Computed values

DD-RSH-CAM with spin-orbit coupling run on LiCaAs (space group Pnma, No. 62) finished: calculated E_gap = 1.96 eV
r2SCAN meta-GGA run on AgGaTeSe (space group I2_12_12_1, No. 24) finished: lattice thermal conductivity κa at 300 K from r2SCAN BTE calculations = 0.69 W/m·K, lattice thermal conductivity along the b axis at 300 K (BTE, r2SCAN) = 0.76 W/m·K, phonon thermal conductivity along the c axis at 300 K from r2SCAN Boltzmann transport calculations = 0.67 W/m·K, phonon mean-free-path at a normalised accumulated thermal conductivity of 0.5 at 300 K (Peierls–Boltzmann equation, r²SCAN) = 9.9 nm, average LTC at 300 K excluding isotope scattering, from r2SCAN Boltzmann transport calculations = 0.71 W/m·K, r2SCAN BTE 4ph share of heat-carrying phonon scattering at T = 300 K = 31.0 %